First-principles data

According to HSE06, Lu3Y5O12 (space group P1) has a high-frequency dielectric constant ε<sub>∞</sub> of 3.58, a refractive index n of 1.89, a double refraction of 0.002, a reflectance R (hν < E<sub>g</sub>) of 0.095 and an electronic polarizability of 32.1 Å³ per formula unit.

According to r2SCAN + SOC, holes in SrSn3Te4 (space group P4/mmm) (remark: The undoped crystal's own electrons and holes change the coefficient by 10 μV/K or more up to 10¹⁸ per cm³ at 600 K and up to 10¹⁹ at 900 K, and the second set's often at heavier doping and lower temperature too. Those values hang on the gap, and on giving electrons and holes the same relaxation time. r2SCAN usually makes a gap too narrow. HSE06 gives these bands a gap of 0.29 eV) has an absolute Seebeck coefficient S(T = 600 K) at doping level N = 1e+18 cm⁻³ of 196 μV/K, an absolute Seebeck coefficient S(T = 600 K) at doping level N = 1e+19 cm⁻³ of 259 μV/K, an absolute Seebeck coefficient S(T = 600 K) at doping level N = 1e+20 cm⁻³ of 128 μV/K and an absolute Seebeck coefficient S(T = 600 K) at doping level N = 1e+21 cm⁻³ of 57 μV/K.

At the r²SCAN level, CdCu<sub>2</sub>GeSeS<sub>3</sub> (space group Cm) shows an elastic stiffness C11 of 127 GPa, an elastic stiffness C12 of 40.8 GPa, an elastic stiffness C13 of 60.3 GPa, an elastic stiffness C22 of 121 GPa, an elastic stiffness C23 of 62.4 GPa and an elastic stiffness C33 of 91.4 GPa.

At the r2SCAN+U level, SrFe<sub>2</sub>S<sub>4</sub>O<sub>12</sub> (space group P2/m) (at a temperature of 600 K) shows a heat-carrier mean free path (median) of 9.0 nm, a median speed of heat-carrying phonons of 3.0 km/s and a median heat-carrier lifetime of 2.8 ps.

According to r2SCAN+rVV10, NbOF3 (space group Cmcm) (remark: without LO-TO splitting) has a highest phonon wavenumber at q = 0 (without LO–TO splitting) of 950 cm^-1.

According to r²SCAN, Zn<sub>4</sub>RbP<sub>3</sub> (space group P4/mmm) (at a temperature of 300 K) has a κ<sub>L</sub> of 2.0 W/mK, a lattice thermal conductivity without isotope scattering of 2.1 W/mK, a lattice thermal conductivity of a polycrystal with 100 nm grains of 1.6 W/mK, a lattice thermal diffusivity of 1.1 mm²/s, a C<sub>V</sub>/V of 1.88 MJ/(m³ K) and a heat-capacity-weighted anharmonic phonon linewidth as a percentage of frequency of 5.0.

At the r²SCAN level, Ga3AlN4 (space group P-43m) shows an average phonon frequency of the Ga atoms of 243 cm^-1, an average phonon frequency of the Al atoms of 435 cm^-1 and an average phonon frequency of the N atoms of 607 cm^-1.

At the r²SCAN level, Hg6Si2O7 (space group C2/m) shows an ε<sub>s</sub> of 11.2.